First-principles data

LAK with a full core hole on r²SCAN geometries run on amorphous In-Zn-O with In:Zn = 2:1, O atom (neighbours In at 2.07 Å (which has 5 O), In at 2.14 Å (6 O), In at 2.20 Å (6 O)), defect-free, quenched sample 5, 1 eV broadening, energy scale calibrated to ZnO's measured peak (remark: not checked against measurements; a learned potential made the glass) finished: peak cross-section of the O K-edge absorption (1st of 2 peaks) = 1.01 Mb, peak cross-section of the O K-edge absorption (2nd of 2 peaks) = 0.56 Mb
HSE06 run on pseudomorphic Si0.5Ge0.5 on Si(001), Si atom (bonded to 3 Si at 2.35 to 2.49 Å; 2.0 Å from the defect's centre; 7.7 Å into the Si0.5Ge0.5 from the other interface) at a Ge vacancy (charge -1; spin moment 1 μB; 7.8 Å into the Si0.5Ge0.5 from the interface) in a stack (remark: one small model of the interface) finished: intrinsic-atomic-orbital (IAO) charge of Si (ground state) = 0.01 e
RPBE//r²SCAN+rVV10 run on Cl-terminated Si(100)-(2×1) (one Cl per dimer atom), etch step (*Si)2(*SiCl)Si• + Cl2(g) → (*Si)2(*SiCl)SiCl + Cl(g) (the dangling bond taking Cl from Cl2), 1.18 nm² cell (remark: not checked against measurements; without the halogen atom's spin-orbit coupling) finished: adsorption energy before reaction (negative if bound) = 0.21 eV, reaction energy (from the separated reactants to the separated products) = -1.17 eV
DD-r²SCAN run on cubic diamond (C), B at a substitutional site next to the H interstitial (B_C–H_i), net spin 0 μB at charge 0 and 1 μB at charge -1 (remark: the pair isn't bound at some charges; one vibration describes it poorly; from an extrapolated curve; such barriers missed their lab check, and real ones can be far lower) finished: Marcus capture barrier (electron capture at charge 0) = 0.08 eV
HSE06 run on zinc selenide (ZnSe), Ca at the Zn position (CaZn) finished: only stable charge = 0.00 e
r²SCAN run on Mo diffusion in bulk hcp Ru (remark: this method missed its lab check) finished: migration barrier of the pair of substitutional Mo and a vacancy on Ru sites = 2.45 eV
GGA-PBEsol run on interfacial Au at coincident Mo(110)/Ru(0001), one solute atom per 1.05 nm², matched at 15:16 surface cells, rotated by 24.7°, Ru strained by 3% and 0.9% (remark: the same calculation in r2SCAN missed its lab check; an idealized interface, with no sites tried inside the Ru) finished: Rice-Wang change in the work of separation per solute atom (negative if embrittling) (solute on the Ru fracture surface) = -0.47 eV
r²SCAN+rVV10 run on borosilicate glass with four B to 15 Si (modelled as Si30B8O72), reaction B-O + H2 → B-H + H-O of one molecule with one B-O bond, at one 1.37 Å bond picked for a low transition state, with the attacked B bonded to 3 O, and the leaving O to 1 B and 1 Si at an angle of 125° to the bond (remark: this method missed its lab check on reaction energies; the glass is a bond-switching model; the attacked bond doesn't fully break) finished: reaction energy (from the free gas and the empty glass, negative if favourable) = 0.88 eV
rev-vdW-DF2 run on reaction chd* → cyclo[CH2CHCHCHCHCH]* + H* on Al/Ru-terminated RuAl(110), chd: 1,3-cyclohexadiene finished: C-H distance in the transition state (breaking bond) = 1.46 Å, magnitude of the transition state's imaginary frequency (rigid slab) = 604 cm-1, net Bader charge on the adsorbate in the transition state = -0.65 e, zero-point correction to the forward barrier = -0.12 eV
CCSD(T)//ωB97X-D3(BJ) run on reaction of ReF6 with HCl to form ReClF5 and HF in the gas phase (remark: the same calculation in ωB97M-V missed its lab check on transition metals' reaction enthalpies; strong spin-orbit coupling is left out) finished: reaction enthalpy at 298 K = 2.0 kJ/mol
r²SCAN run on substitutional hydrogen on an oxygen site, H_O, in amorphous gallium tin zinc oxide (Ga:Sn:Zn = 1:2:4), mean over sites, Fermi level at the conduction band minimum, against ½O2 and ½H2 (remark: a learned potential made the glass; not checked against measurements) finished: formation energy (charge +1) = 3.18 eV
HSE06 run on YAG (Y3Al5O12), Ba at the Y position (BaY) (remark: a lower state may be missing; a further charge may be stable; not checked against measurements) finished: highest stable charge = 1 e, lowest stable charge = -1 e
r²SCAN with a full core hole run on amorphous In-Zn-O with In:Zn = 1:3, mean spectrum of 56 random O atoms, defect-free, 1 eV broadening, energy scale calibrated to ZnO's measured peak (remark: not checked against measurements; a learned potential made the glass) finished: peak cross-section of the O K-edge absorption (the only peak) = 0.94 Mb
r²SCAN run on potassium tantalum oxide (KTaO3) in No. 221, cubic perovskite structure, in tension along [111], other stresses relaxed (remark: run without spin, though a magnetic state lies lower at the highest stress; past the first instability in r2SCAN) finished: volume change (at 15% tensile strain) = 6.9 %, volume change (at 17.5% tensile strain) = 8.2 %, volume change (at 20% tensile strain) = 9.5 %, volume change (at 22.5% tensile strain) = 11.0 %, volume change (at 25% tensile strain) = 12.5 %, volume change (at 27.5% tensile strain) = 14.0 %
r²SCAN run on amorphous In-Zn-O with In:Zn = 1:2, Zn atom (neighbours O at 1.99, 1.99, 1.99 and 2.07 Å; H at 1.78 Å; nearest metal Zn at 2.93 Å; 1.78 Å from the defect) at an O vacancy with one H 2.9 Å away (charge -1; as H on metal; the missing O was bonded to 1 In and 3 Zn; the metals nearest to the vacant site are Zn at 1.5 Å, Zn at 1.6 Å, Zn at 1.9 Å, In at 2.7 Å and In at 2.9 Å) (remark: not checked against measurements; a learned potential made the glass; metals trap two of the electrons, and in HSE06 such forms are almost never as stable as charge +1; without the cell's charged background, about 0.2 eV higher per unit of positive charge; with the core hole its sign may differ) finished: initial-state Zn 1s binding-energy shift (relative to its element's mean in the defect-free film) = 0.03 eV, initial-state Zn 1s binding-energy shift (relative to the same atom without the defect) = -0.04 eV
CCSD(T)//ωB97X-D3(BJ) run on gaseous Mn(NH2)(CO)3, name: amidotricarbonylmanganese (remark: not checked against measurements) finished: vertical ionization energy = 8.46 eV
HSE06 run on Se_S point defect in unsupported puckered 2D SnS (remark: the defect holds the carrier little better than the perfect sheet does; an unsure charge correction; such values missed their lab check) finished: transition level above valence band (0/-2) = 2.46 eV, transition level below conduction band (0/-2) = -0.23 eV, transition level relative to the vacuum level (0/-2) = -2.75 eV, transition level above valence band (+2/0) = -0.03 eV, transition level below conduction band (+2/0) = 2.27 eV, transition level relative to the vacuum level (+2/0) = -5.25 eV
HSE06 run on monoclinic HfO2 in No. 14, Ba at the Hf position next to an O vacancy (BaHf–VO), on the O site with 3 Hf neighbours at a mean 2.08 Å, net spin 0 μB at charge 0 and 1 μB at charge -1 (remark: the host also self-traps holes; from an extrapolated curve; such barriers missed their lab check, and real ones can be far lower) finished: Marcus capture barrier (hole capture at charge -1) = 2.12 eV
r²SCAN+rVV10 run on Ca and Ge co-doped wurtzite GaN (4.17% and 4.17% of cation sites, respectively), stress-free, one quasi-random Ga44Ca2Ge2N48 cell finished: effective coordination number of N = 3.9, mean bond length of N = 1.946 Å
r²SCAN run on wurtzite ZnO with 8.33% Be on the cation sublattice, (0001) film at -2% biaxial strain, one quasi-random Zn44Be4O48 cell, uniform polarization reversal through the layered hexagonal structure (remark: not checked against measurements) finished: switching barrier = 316.7 meV per formula unit, energy of the reversed state relative to the start, with the dopants left in place = 0.0 meV per formula unit, spontaneous polarization (half the charge switched along c) = 95.9 μC/cm²
rev-vdW-DF2 run on conversion of adsorbed Ir(acac)3 into adsorbed Ir(CH3C(O)CC(CH3)O)(acac)2 plus adsorbed H on Ir(111) covered beforehand with 23.0 B per nm², 1.61 nm² cell, acac: acetylacetonate (remark: this method missed its lab check on clean surfaces' barriers; the layer has a lower arrangement that the search missed; the barrier may be too high, as the path starts above the reactants' lowest state; the search may have missed a lower arrangement of the layer) finished: activation barrier from the adsorbed reactant = 1.57 eV, energy of the transition state relative to the gas-phase reactant = -0.43 eV, energy of the transition state less that on the clean surface, both relative to the gas = 1.29 eV
RPBE//r²SCAN+rVV10 run on initially bare rutile GeO2(110), after replacing 3.7 O per nm² by 2 Cl each, reaction O(surface) + Cl2(g) → 2 Cl(surface) + 1/2 O2(g), 1.07 nm² cell (remark: not checked against measurements; sensitive to the slab's thickness) finished: mean reaction energy (from zero up to this coverage) = 0.67 eV
GGA-PBEsol run on amorphous SiO2 surface model (OH coverage = 4.1 nm⁻²), band of the Si-Cl stretch of Cl bonded to Si (one mode per cell) at the reacting site after the step O-H* + SiMe3Cl → O-SiMe2Cl* + CH4, 1.5 nm² cell (remark: such values missed their lab check in r2SCAN+rVV10; one small patch, and a learned potential made the glass; the product may have lower forms; less sure, as it couples to atoms that were held) finished: harmonic wavenumber = 451 cm-1
r²SCAN on r²SCAN+rVV10 geometries run on 2H-MoSe2 (space group P63/mmc) doped with 2.0×10²¹ cm⁻³ iodine occupying 6.25% of the selenium sites, bulk layered crystal, periodic array of neutral dopants, at the undoped r2SCAN+rVV10 lattice (remark: not checked against measurements) finished: change from spin-orbit coupling in the Fermi level's depth in the band (undoped host with as many electrons in rigid bands) = -0.002 eV